[DFT-PBEsol] hexagonal ZnTe (space group #186), uniaxial strain ∥ [0001]: -3% (remark: doubtful): mean lateral strain ε_lat = 0.739 %
[DFT-PBEsol] ordered Cd0.5Zn0.5Se (space group #156), uniaxial strain ∥ [0001]: +1%: mean lateral strain ε_lat = -0.349 %